Computed values

When orthorhombic AlGa$_{2}$InAs$_{4}$ in Pmm2, #25 is calculated with r2SCAN, the volume is 24 Å³/atom.